Relaxed structures from a DFT study of an ordered monolayer of the carboxylic acid C3H6O2 (R-COOH → RCOO* + ½ H2, R = ethyl) on bare Pt(111)

They can include metastable forms, forms that only their symmetry keeps from distorting, and reference structures, such as a clean host or a free molecule. Many lattices were held, and may come from another functional. Learned potentials proposed many of the starting structures, and made any amorphous part.

A slab (3 C, 5 H, 2 O and 12 Pt atoms), relaxed in rev-vdW-DF2 with the first 6 atoms held:
22
Lattice="-4.1634 2.4037 0 0 -4.8075 0 0 0 30" pbc="T T F"
Pt 0 -3.205 1
Pt -1.388 -0.801 1
Pt -2.776 1.603 1
Pt -2.776 -1.603 3.266
Pt 0 -1.603 3.266
Pt -1.388 0.801 3.266
Pt -1.407 -2.416 5.525
Pt -2.792 -0.044 5.563
Pt -0.044 0.005 5.563
Pt -2.869 1.544 7.777
Pt -0.112 -3.277 7.886
Pt -1.501 -0.87 7.885
O -0.146 -3.014 9.987
O -1.29 -1.026 9.986
C -0.632 -1.97 10.539
H -3.238 -2.446 11.613
H -2.345 0.814 11.628
C -0.315 -1.785 12.007
C -3.153 1.384 12.115
H -0.237 -2.774 12.484
H -1.132 -1.22 12.481
H -2.888 1.547 13.171

A slab (3 C, 5 H, 2 O and 12 Pt atoms), relaxed in rev-vdW-DF2 with the first 6 atoms held:
22
Lattice="-4.1634 2.4037 0 0 -4.8075 0 0 0 30" pbc="T T F"
Pt 0 -3.205 1
Pt -1.388 -0.801 1
Pt -2.776 1.603 1
Pt -2.776 -1.603 3.266
Pt 0 -1.603 3.266
Pt -1.388 0.801 3.266
Pt -4.147 2.394 5.523
Pt -1.348 -2.398 5.565
Pt -2.761 -0.038 5.562
Pt -2.699 1.555 7.779
Pt -4.07 -0.859 7.883
Pt -1.294 -0.858 7.887
O -0.083 -3.435 9.982
O -1.237 -0.608 9.99
C -0.689 -4.406 10.546
C -0.768 -4.358 12.063
H -1.611 -2.363 12.155
H -1.659 -0.119 12.364
H -4.022 -0.008 12.379
H -4.058 2.298 12.449
C -0.794 -2.938 12.615
H -0.931 -2.948 13.707

A slab (3 C, 5 H, 2 O and 12 Pt atoms), relaxed in rev-vdW-DF2 with the first 6 atoms held:
22
Lattice="-4.1634 2.4037 0 0 -4.8075 0 0 0 30" pbc="T T F"
Pt 0 -3.205 1
Pt -1.388 -0.801 1
Pt -2.776 1.603 1
Pt -2.776 -1.603 3.266
Pt 0 -1.603 3.266
Pt -1.388 0.801 3.266
Pt -2.786 -0.006 5.525
Pt -1.421 -2.392 5.565
Pt -0.009 -0.036 5.564
Pt -0.064 -3.247 7.778
Pt -1.469 -0.855 7.889
Pt -2.856 1.551 7.881
O -1.537 -0.611 9.992
O -2.67 1.382 9.98
C -2.063 0.414 10.544
C -1.9 0.505 12.05
H -0.92 -3.819 12.211
H -3.081 -2.506 12.336
H -1.81 -0.518 12.444
H -3.976 0.802 12.632
C -2.997 1.29 12.756
H -2.779 1.365 13.832

A slab (6 C, 10 H, 4 O and 28 Pt atoms), relaxed in rev-vdW-DF2 with the first 14 atoms held:
48
Lattice="-9.7146 -2.4037 0 0 -4.8075 0 0 0 30" pbc="T T F"
Pt -6.939 -5.609 1
Pt -4.163 -5.609 1
Pt -8.327 -3.205 1
Pt -5.551 -3.205 1
Pt -2.776 -3.205 1
Pt 0 -3.205 1
Pt -1.388 -0.801 1
Pt -8.327 -6.41 3.266
Pt -6.939 -4.006 3.266
Pt -4.163 -4.006 3.266
Pt -1.388 -4.006 3.266
Pt -5.551 -1.603 3.266
Pt -2.776 -1.603 3.266
Pt 0 -1.603 3.266
Pt -8.334 -4.834 5.537
Pt -6.92 -2.417 5.519
Pt -4.157 -2.402 5.532
Pt -0.002 0 5.531
Pt -5.529 -4.787 5.576
Pt -2.775 -4.84 5.57
Pt -1.366 -2.393 5.577
Pt -6.929 -5.639 7.799
Pt -8.276 -3.241 7.794
Pt -2.752 -3.235 7.786
Pt -9.661 -5.655 7.886
Pt -4.13 -5.652 7.891
Pt -5.531 -3.249 7.888
Pt -1.342 -0.842 7.892
O -4.338 -5.797 9.99
O -0.095 -3.43 9.993
O -5.545 -2.939 9.998
O -1.284 -0.586 9.989
C -0.764 -4.368 10.545
C -5.051 -1.895 10.543
H -7.565 -6.334 11.535
H -6.719 -4.771 11.456
H -2.333 -2.462 11.647
H -3.206 -4.018 11.665
C -6.784 -5.722 12.01
C -1.061 -4.193 12.018
C -5.432 -1.65 11.987
C -2.399 -3.443 12.145
H -4.647 -5.85 12.464
H -0.244 -3.619 12.48
H -5.505 -2.617 12.508
H -1.12 -0.378 12.491
H -7.084 -5.509 13.048
H -2.652 -3.287 13.205

A slab (6 C, 10 H, 4 O and 28 Pt atoms), relaxed in rev-vdW-DF2 with the first 14 atoms held:
48
Lattice="-5.5512 -4.8075 0 1.3878 -7.2112 0 0 0 30" pbc="T T F"
Pt -4.163 -10.416 1
Pt -2.776 -8.012 1
Pt 0 -8.012 1
Pt -4.163 -5.609 1
Pt -1.388 -5.609 1
Pt -2.776 -3.205 1
Pt 0 -3.205 1
Pt -4.163 -8.814 3.266
Pt -1.388 -8.814 3.266
Pt -2.776 -6.41 3.266
Pt 0 -6.41 3.266
Pt -4.163 -4.006 3.266
Pt -1.388 -4.006 3.266
Pt 0 -1.603 3.266
Pt -4.139 -7.222 5.546
Pt 1.377 -7.212 5.518
Pt -2.778 -4.76 5.542
Pt -0.009 -4.812 5.535
Pt -2.805 -9.622 5.586
Pt -1.4 -7.22 5.565
Pt -1.4 -2.382 5.558
Pt -4.182 -5.618 7.788
Pt -1.447 -5.594 7.824
Pt -0.038 -3.203 7.813
Pt -4.236 -10.414 7.873
Pt -2.834 -8.005 7.899
Pt -0.015 -7.998 7.858
Pt -2.8 -3.222 7.902
O -4.3 -10.657 10.004
O -2.649 -8.185 9.979
O 0.274 -7.913 9.956
O -2.879 -2.958 9.999
C -2.032 -9.153 10.544
C 0.914 -6.963 10.524
H -3.588 -5.528 11.205
H -4.777 -6.832 11.381
C -4.413 -5.898 11.834
C 0.005 -0.051 11.927
C -1.945 -9.043 12.055
H -1.661 -7.999 12.27
H -1.373 -2.75 12.269
H -3.813 -11.14 12.397
H -2.975 -9.151 12.439
H 0.558 -7.663 12.52
H -2.716 -3.858 12.573
C -2.378 -2.823 12.711
H -4.018 -6.121 12.838
H -2.303 -2.624 13.791

A slab (6 C, 10 H, 4 O and 28 Pt atoms), relaxed in rev-vdW-DF2 with the first 14 atoms held:
48
Lattice="-9.7146 -2.4037 0 0 -4.8075 0 0 0 30" pbc="T T F"
Pt -6.939 -5.609 1
Pt -4.163 -5.609 1
Pt -8.327 -3.205 1
Pt -5.551 -3.205 1
Pt -2.776 -3.205 1
Pt 0 -3.205 1
Pt -1.388 -0.801 1
Pt -8.327 -6.41 3.266
Pt -6.939 -4.006 3.266
Pt -4.163 -4.006 3.266
Pt -1.388 -4.006 3.266
Pt -5.551 -1.603 3.266
Pt -2.776 -1.603 3.266
Pt 0 -1.603 3.266
Pt -2.798 -4.835 5.535
Pt -9.692 -2.409 5.512
Pt -4.168 -2.414 5.534
Pt -1.38 -2.414 5.489
Pt -8.297 -4.782 5.574
Pt -6.917 -2.4 5.578
Pt -5.555 -4.813 5.653
Pt -2.707 -3.238 7.783
Pt -0.022 -3.216 7.777
Pt -1.359 -0.826 7.802
Pt -6.932 -5.629 7.916
Pt -4.094 -5.647 7.91
Pt -8.334 -3.226 7.884
Pt -5.493 -3.237 7.907
O -7.265 -5.731 9.995
O -5.254 -3.086 9.991
O -8.44 -2.895 9.981
O -4.047 -1.135 10.01
C -8.007 -6.63 10.522
C -4.552 -2.178 10.551
H -0.128 -2.339 11.217
H -0.896 -3.951 11.286
C -0.191 -3.275 11.796
C -8.518 -6.336 11.916
H -3.231 -2.882 12.009
C -4.223 -2.392 12.016
H -5.407 -4.199 12.245
H -7.811 -5.658 12.42
H -8.586 -2.472 12.48
H -4.079 -1.405 12.482
C -5.232 -3.251 12.773
H -0.587 -3.044 12.798
H -6.199 -2.737 12.868
H -4.863 -3.465 13.788

A slab (3 C, 5 H, 2 O and 16 Pt atoms), relaxed in rev-vdW-DF2 with the first 8 atoms held:
26
Lattice="-5.5512 0 0 0 -4.8075 0 0 0 30" pbc="T T F"
Pt -2.776 -3.205 1
Pt 0 -3.205 1
Pt -4.163 -0.801 1
Pt -1.388 -0.801 1
Pt -4.163 -4.006 3.266
Pt -1.388 -4.006 3.266
Pt -2.776 -1.603 3.266
Pt 0 -1.603 3.266
Pt -1.38 -2.463 5.549
Pt -5.52 -0.042 5.525
Pt -2.757 -0.027 5.548
Pt -4.128 -2.408 5.591
Pt -5.491 -3.301 7.813
Pt -1.295 -0.9 7.811
Pt -2.678 -3.314 7.907
Pt -4.092 -0.916 7.91
O -2.858 -3.473 10.007
O -4.095 -0.599 10.01
C -3.568 -4.382 10.56
H -5.247 -2.51 11.57
H -0.5 -4.096 11.668
C -3.896 -4.169 12.022
C -5.264 -3.468 12.114
H -3.107 -3.55 12.475
H -3.924 -0.339 12.527
H -5.522 -3.274 13.166

A slab (3 C, 5 H, 2 O and 16 Pt atoms), relaxed in rev-vdW-DF2 with the first 8 atoms held:
26
Lattice="2.7756 4.8075 0 -2.7756 4.8075 0 0 0 30" pbc="T T F"
Pt 0 1.603 1
Pt -1.388 4.006 1
Pt 1.388 4.006 1
Pt 0 6.41 1
Pt 0 3.205 3.266
Pt -1.388 5.609 3.266
Pt 1.388 5.609 3.266
Pt 0 8.012 3.266
Pt 1.389 7.192 5.546
Pt 0.006 9.585 5.526
Pt 0.005 4.755 5.582
Pt -1.377 7.195 5.55
Pt 0.01 1.527 7.794
Pt 0.009 6.328 7.825
Pt -1.381 3.919 7.905
Pt 1.404 3.92 7.91
O -1.616 3.993 10.016
O 1.639 4.067 10.016
C 0.015 8.96 10.564
H -0.305 1.875 11.508
H -1.367 6.236 11.667
C 0.037 9.383 12.017
C 0.405 1.262 12.086
H 1.82 4.39 12.453
H -1.989 3.972 12.552
H 0.397 1.607 13.131

A slab (3 C, 5 H, 2 O and 16 Pt atoms), relaxed in rev-vdW-DF2 with the first 8 atoms held:
26
Lattice="-5.5512 0 0 0 -4.8075 0 0 0 30" pbc="T T F"
Pt -2.776 -3.205 1
Pt 0 -3.205 1
Pt -4.163 -0.801 1
Pt -1.388 -0.801 1
Pt -4.163 -4.006 3.266
Pt -1.388 -4.006 3.266
Pt -2.776 -1.603 3.266
Pt 0 -1.603 3.266
Pt -4.153 -2.435 5.529
Pt -1.395 -2.421 5.539
Pt -0.017 -0.044 5.542
Pt -2.767 -0.001 5.595
Pt -5.539 -3.265 7.799
Pt -4.19 -0.859 7.824
Pt -2.793 -3.267 7.904
Pt -1.386 -0.865 7.904
O -2.652 -3.059 10.005
O -1.415 -1.125 10.008
C -1.948 -2.148 10.56
H -0.294 -4.03 11.574
H -5.022 -2.455 11.677
C -1.627 -2.357 12.023
C -0.267 -3.073 12.119
H -2.423 -2.966 12.475
H -1.589 -1.378 12.526
H -0.015 -3.272 13.172
